First-principles data

crystal & case & theory & remark & result \\
\hline
reaction O2* → 2 O* on Al/Cu-terminated θ-CuAl2(101) & - & RPBE//rev-vdW-DF2 & it probably has a faster way to split & barrier height from the adsorbed reactant to the transition state 0.07 eV; E$_{TS}$ − E(gas-phase reactant) -2.27 eV \\
CH$_{3}$CH$_{2}$I* dissociating to CH$_{3}$CHI* + H* on Ru(0001) at 1.9 chd/nm² & 1.59 nm² cell, chd: 1,3-cyclohexadiene & r²SCAN+rVV10//rev-vdW-DF2 & the same calculation in rev-vdW-DF2 missed its lab check on clean surfaces' barriers; only an estimate, as no saddle converged; further bonds break past the saddle; the top lies below the separated reactants or products & barrier height from the adsorbed reactant to the transition state 0.61 eV \\
SiH$_{3}$CH$_{3}$* → SiH$_{2}$CH$_{3}$* + H* step on Si-terminated t-WSi$_{2}$(112) at a N(CH$_{3}$)$_{2}$ precoverage of 4.0 nm⁻² & 1.24 nm² cell & optB88-vdW//rev-vdW-DF2 & the same calculation in rev-vdW-DF2 missed its lab check on clean surfaces' barriers & barrier height from the adsorbed reactant to the transition state 1.04 eV; activation barrier for the back reaction starting from separately adsorbed products 1.60 eV; E$_{TS}$ − E(gas-phase reactant) 0.64 eV \\
the reaction SiH3Cl* → SiH3* + Cl* on Si-terminated TaSi2(10-12) precovered with 7.9 Br per nm² & 1.53 nm² cell & r²SCAN+rVV10//rev-vdW-DF2 & the same calculation in rev-vdW-DF2 missed its lab check on clean surfaces' barriers; the surface itself rearranges; an adsorbed state may be short-lived; the layer has a lower arrangement that the search missed; the layer rearranges into a higher form than its reference, and a lower one may exist; may include a further rebuilding of the surface & barrier height from the adsorbed reactant to the transition state 2.03 eV \\
N$_{2}$H$_{4}$* dissociation to NH$_{2}$NH* + H* on CH$_{2}$CHCH$_{2}$/Rh(211) with 2.8 CH$_{2}$CHCH$_{2}$ species/nm² & 1.07 nm² cell & optB88-vdW//rev-vdW-DF2 & the same calculation in rev-vdW-DF2 missed its lab check on clean surfaces' barriers & barrier height from the adsorbed reactant to the transition state 0.75 eV; transition-state destabilization relative to the clean surface, both energies referenced to the gas (positive = less stable) 0.45 eV \\
reaction Ti(N(CH3)2)3(Cp)* → Ti(N(CH3)2)3* + (Cp)* on Si-terminated C54-TiSi2(111) precovered with 3.3 N(CH3)2 per nm² & 1.82 nm² cell & optB88-vdW//rev-vdW-DF2 & the same calculation in rev-vdW-DF2 missed its lab check on clean surfaces' barriers & barrier height from the adsorbed reactant to the transition state 2.28 eV; E$_{TS}$ − E(gas-phase reactant) 1.32 eV \\
AlH(CH$_{3}$)$_{2}$* → AlH(CH$_{3}$)* + CH$_{3}$* on Cp-precovered (3.7 nm⁻²) Al/Ni-terminated NiAl(110) & 1.64 nm² cell & RPBE//rev-vdW-DF2 & the layer rearranges into a higher form than its reference, and a lower one may exist; the barrier may be far too high, as the path may not begin at the reactant's lowest pose & barrier height from the adsorbed reactant to the transition state 1.03 eV \\
the reaction MoH2(EtCp)2* → MoH2(cyclo[C(CH2CH2)CHCHCHCH])(EtCp)* + H* on Mo(110) precovered with 9.1 CO per nm² & 1.75 nm² cell & rev-vdW-DF2 & this method missed its lab check on clean surfaces' barriers; an adsorbate's ring lies on the surface, and has nearly left its metal; an adsorbed state may be short-lived; the barrier may be far too high, as the path may not begin at the reactant's lowest pose & barrier height from the adsorbed reactant to the transition state 2.45 eV \\
splitting of surface-bound SiHCl$_{3}$ into adsorbed SiHCl$_{2}$ and one chlorine adatom on the silicon-terminated (10-12) face of NbSi$_{2}$ precovered with 16.9 niobium atoms per square nanometer & 1.53 nm² cell & r²SCAN+rVV10//rev-vdW-DF2 & the same calculation in rev-vdW-DF2 missed its lab check on clean surfaces' barriers; the surface itself rearranges; the layer rearranges into a lower form than its reference; an adsorbed state may be short-lived; it may split as it lands; counts from the reactant's rearranged layer; the layer is metastable; the path may rise further; only an estimate, as no saddle converged; a reactant or product has no intact minimum & barrier height from the adsorbed reactant to the transition state 0.23 eV \\
the reaction Al(CH3)2ClI* → Al(CH3)ClI* + CH3* on Al-terminated D023-ZrAl3(110) & - & optB88-vdW//rev-vdW-DF2 & the same calculation in rev-vdW-DF2 missed its lab check & barrier height from the adsorbed reactant to the transition state 1.01 eV \\
surface dissociation step Al(CH$_{3}$)$_{2}$ClF* + * → Al(CH$_{3}$)$_{2}$Cl* + F* on Al/Ru-terminated RuAl(110) & - & optB88-vdW//rev-vdW-DF2 & the same calculation in rev-vdW-DF2 missed its lab check; an adsorbate has partly split; only an estimate, as no saddle converged & barrier height from the adsorbed reactant to the transition state 0.63 eV \\
the reaction Ir(C2H4)2(acac)* → Ir(C2H4)2* + acac* on Ir(111) precovered with 7.4 O per nm² & 1.61 nm² cell, acac: acetylacetonate & rev-vdW-DF2 & this method missed its lab check on clean surfaces' barriers & barrier height from the adsorbed reactant to the transition state 1.03 eV; E$_{TS}$ − E(gas-phase reactant) -0.61 eV; transition-state destabilization relative to the clean surface, both energies referenced to the gas (positive = less stable) 1.44 eV \\